First-principles data

DD-PBE0 on HSE06 geometries gives Sn on La's site in hexagonal La2O3 (P-3m1) (charge -2, spin 1/2, about C1 symmetry, nucleus: La with 7 O at 2.34 to 3.04 Å, 3.67 Å from the atom with the most spin) (remark: this charge is never the stable one; the isotropic part lacks core polarization) an isotropic part of the ¹³⁹La hyperfine tensor of 19.8 MHz and an anisotropic ¹³⁹La hyperfine coupling constant b (A∥ = a + 2b) of 4.88 MHz.